DFT results

Within r2SCAN+rVV10, bis(tert-butylimido)bis(dimethylamido)molybdenum adsorbed on a full inhibitor layer of 3-hexyne (bound by hexyne → C6H9* + ½ H2; 3.4 per nm²) on clean W(110) (lateral cell area: 1.48 nm²) is found to have a shortest H(molecule)–H(inhibitor) distance of 2.19 Å, a vertical position of the precursor's Mo atom relative to the topmost non-hydrogen atom of the unperturbed layer, positive above of 3.9 Å and a total Bader charge of the adsorbed molecule of 0.02 e.
Within r2SCAN+rVV10, dimethylbis(methylcyclopentadienyl)hafnium adsorbed on a full inhibitor layer of acetylacetone (enol) (bound by Hacac + NH2* → C5H7O2* + NH3; 3.4 per nm²) on amorphous Si3N4 surface with 4.3 NH2 nm⁻² and 4.3 NH nm⁻² (lateral cell area: 1.16 nm²) (remark: one patch of a glass that a learned potential made; the slab has a lower form) is found to have a shortest H(molecule)–H(inhibitor) distance of 2.15 Å, a vertical position of the precursor's Hf atom relative to the topmost non-hydrogen atom of the unperturbed layer, positive above of 2.9 Å and a total Bader charge of the adsorbed molecule of 0.00 e.
Within r2SCAN+rVV10, tetrakis(dimethylamido)hafnium adsorbed on a full inhibitor layer of 1-hexyne (bound by BuCCH → C6H9* + ½ H2; 6.1 per nm²), less one molecule per cell, on clean Cu(111) (lateral cell area: 1.48 nm²) (remark: the reference layer relaxed to a lower form) is found to have a shortest H(molecule)–H(inhibitor) distance of 2.15 Å, a vertical position of the precursor's Hf atom relative to the topmost non-hydrogen atom of the unperturbed layer, positive above of 2.1 Å and a total Bader charge of the adsorbed molecule of 0.01 e.
Bis(tert-butylimido)bis(dimethylamido)molybdenum adsorbed on a full inhibitor layer of pyridine (bound by pyridine → C5H4N* + ½ H2; 4.6 per nm²) on clean Mo(110) (lateral cell area: 1.54 nm²) was studied in r2SCAN+rVV10, where its shortest H(molecule)–H(inhibitor) distance equals 2.24 Å, its vertical position of the precursor's Mo atom relative to the topmost non-hydrogen atom of the unperturbed layer, positive above equals 3.8 Å and its total Bader charge of the adsorbed molecule equals 0.00 e.